Calculated properties

With PBEsol on rescaled r2SCAN geometries, we obtain for one additional S atom incorporated in an amorphous Ti37Al27C36 matrix (in one cell, at the highest saddle of the easiest endless path, with nearby atoms Al 2.39, Al 2.41, Ti 2.45, Ti 2.45, Ti 2.55, Al 2.74 Å away, without zero-point energy) (remark: not checked against measurements; a most stable site has a host atom moved to another place, and a lower one may have been missed; for H in metallic glasses such barriers are mostly above the measured ones; a learned potential made the glass) an activation energy of diffusion of 1.94 eV. Calculations on one additional Ar atom incorporated in an amorphous WSi2 matrix (mean over cells, without zero-point energy) with DFT-r2SCAN (remark: not checked against measurements; a site's energy may be too low, if the glass itself settled; a cell of the glass isn't fully settled; the settled glass's own saddles weren't calculated, which makes the barrier unsure; a most stable site has a host atom moved to another place, and a lower one may have been missed; the chain of hops may not join up in DFT; for H in metallic glasses such barriers are mostly above the measured ones; a learned potential made the glass) yield an activation energy of diffusion of 4.79 eV.